(2×1) O overlayer of 0.5 ML coverage on Mo(110), O in threefold hollows, one impact of a neutral 25 eV Xe atom, incident along the normal, on a line that passes 0.97 Å from Mo 0.1 Å below the top and 1.70 Å from Mo at the top, slab at 0 K / r²SCAN molecular dynamics (remark: not checked against measurements; one trajectory, not a mean) / number of the slab's bonds left broken (between the atoms that remain, after relaxing) 1 / number of new bonds in the slab (between the atoms that remain, after relaxing) 1
single W adatom on monolayer h-BN under 3% of biaxial tension / r²SCAN+rVV10 (remark: this method missed its lab check on barriers; functionals disagree on its spin) / hopping diffusion barrier in the easiest direction 0.008 eV
pristine copper (111) substrate, intact adsorbed Zr(NMe2)4, at a coverage of 0.67/nm² / r²SCAN on r²SCAN+rVV10 geometries / work function with the adsorbate 3.62 eV
bare (110)-oriented RuO2 surface, ordered monolayer of the alcohol C12H26O (R-OH → RO* + H*, R = dodecyl, H* on a surface anion), 2.55 molecules/nm², 1 per cell / BEEF-vdW on rev-vdW-DF2 geometries (remark: not checked against measurements; r2SCAN+rVV10's magnetism here may be an artefact; without spin, though the layer may be magnetic) / reaction energy per molecule (from the uncoated surface and the gas, negative if favourable) -2.08 eV
solid Gd(C13H28N3)3 (C13H28N3 has SMILES CC(C)N=C([N-]C(C)C)N(C(C)C)C(C)C), P21/c molecular solid, 4 f.u. in each primitive cell, hypothetical packing borrowed from the analogous cerium compound / rev-vdW-DF2 (remark: this method missed its lab check on differences between like compounds; this functional's sublimation energies depend on the pseudopotentials) / static sublimation energy (no vibrations) 176.0 kJ/mol / sublimation enthalpy at 298 K (estimated as the static energy minus 2RT) 171.1 kJ/mol / energy to separate the crystal into unrelaxed molecules 190.9 kJ/mol / energy change of a free molecule on relaxing from its shape in the crystal -14.9 kJ/mol
amorphous In-Ga-Zn oxide (In:Ga:Zn = 3:1:1), H atom (neighbours Ga at 1.59 Å (which has 3 O), In at 2.32 Å (5 O); nearest O at 2.34 and 2.69 Å) at an O vacancy holding one H (charge +1; as H on metal; the missing O was bonded to 2 In, 1 Ga and 1 Zn; nearest metals Ga at 1.8 Å, Zn at 2.3 Å, In at 2.6 Å, In at 2.9 Å and In at 3.1 Å) / HSE06 on r²SCAN geometries (remark: such values missed their lab check, which had only other elements; a learned potential made the glass) / quadrupole coupling C_Q of ²H 0.059 MHz / field-gradient asymmetry η 0.23
pristine (111) facet of Ag, ordered monolayer of the carboxylic acid C7H6O2 (R-COOH → RCOO* + ½ H2, R = phenyl), 3.47 molecules/nm², 1 per cell / optB88-vdW on rev-vdW-DF2 geometries (remark: not checked against measurements; noisy by about 0.05 eV) / work function of the uncoated surface 4.77 eV
cubic GaP, Cd_{Ga}–Mg_{Ga} complex, charge -1, spin 1/2, about Cs symmetry, nucleus: Ga with 4 P at 2.30 to 2.37 Å, 2.3 Å from the atom with the most spin, mean of 2 alike / r²SCAN on HSE06 geometries / net spin on the atom (in its Voronoi cell) -0.001 electrons